formula  space group  theory  remark  ΔHf [eV/atom]
CdIn2SiAs4  I-42m, No. 121  mBEEF  doubtful: it includes the strain energy of another functional's geometry  -0.26
Sr2MgI6  C2/m, No. 12  GGA-PBEsol  doubtful: it includes the strain energy of another functional's geometry  -1.66
RbYIn2I6  R3, No. 146  r2SCAN+SOC  -  -1.32
WRu2Cu  Fm-3m, No. 225  r2SCAN meta-GGA  -  0.06
Ba3CoO6  C2/m, No. 12  r2SCAN meta-GGA  -  -2.03
Ba3Cd3SbAs2H3  R3, No. 146  PET-OMAD-S (machine-learned potential)  -  -0.65
Sr2BaPbTe4  P2/m, No. 10  GGA-PBEsol  -  -1.39
Hg3S2Te  I-4m2, No. 119  r2SCAN meta-GGA  doubtful: two programs disagree under PBEsol  -0.17